Simulation summary

crystal, space group, theory, result
tetragonal AcBaBrO2, I4mm, r2SCAN+rVV10, nearest neighbours (Ac–O) 2.39 Å; nearest neighbours (Ba–O) 2.55 Å; nearest neighbours (Ac–Br) 3.70 Å
monoclinic Rb3UF7 (rubidium uranium fluoride), Cm, r2SCAN+U, nearest neighbours (U–F) 2.23 Å; nearest neighbours (Rb–F) 2.73 Å